DFT results

- amorphous InGaZnO4 of low density (5.24 g/cm³), O atom (bonded to 1 In, 2 Ga and 1 Zn; to 1 In, 1 Ga and 1 Zn without the defect; 3.38 Å from the defect) at an O vacancy (charge 0; the missing O was bonded to 1 In, 2 Ga and 1 Zn; nearest metals Zn at 1.7 Å, Ga at 1.8 Å, Ga at 1.9 Å, In at 2.5 Å and Zn at 3.7 Å): HSE06 on r2SCAN geometries (remark: such values missed their lab check; a learned potential made the glass) ¹⁷O quadrupole coupling C_Q (eQV_zz/h) -1.76 MHz